First-principles data

CuMoTi2 [P4/mmm, No. 123], (110)-oriented surface, 4.5 Å film; hybrid DFT (HSE06); theoretical bandgap energy 0.00 eV
Au4ScCa, (110)-cut slab, about 10 Å thick, with Cu for the outermost Au; hybrid DFT (HSE06); theoretical bandgap energy 0.00 eV
Sb2CrS6 [C2/m, No. 12], free-standing 2D crystal, 2 layers; BEEF-vdW; total magnetic moment per atom 0.25 μB/atom
Zr3IrNi2Zn3 [P-62m], (10-10) surface, 6.1 Å film; hybrid DFT (HSE06); theoretical bandgap energy 0.00 eV
ordered Sn0.125Si0.375Ge0.5 [Pm, No. 6], carbon-for-germanium substitution (site 6 of 8), 1 in 16; LC-ωPBE; theoretical max. energy gap near EF 3.917 eV; theoretical energy gap between occupied and unoccupied states 3.917 eV
WZn2CuO6 [P1, No. 1], neutral zinc vacancy (5-fold site), 30-atom cell, from the pure elements; DFT (PBEsol); formation energy 3.43 eV
ordered Sc0.2In0.8N, (100)-cut slab, about 7 Å thick ({310} on the underlying cubic axes), with Y for the outermost In; DFT-LDA; ionization energy 3.43 eV
Ti6GeSi2 [P-62m, No. 189], (10-10)-oriented surface, 17.8 Å film; SG4; density of states within about 0.2 eV of the Fermi energy 0.893 states/eV per atom